First-principles data

CdPb2SeTe2 [Imm2], (010) facet, d_slab = 12.4 Å | PBEsol (remark: doubtful: the gap is so narrow that the bands may be crossed or inverted) | computed electronic band gap: 0.13 eV
AlCu2 [Cmcm], (001) facet, d_slab = 6.4 Å | r2SCAN | computed electronic band gap: 0.00 eV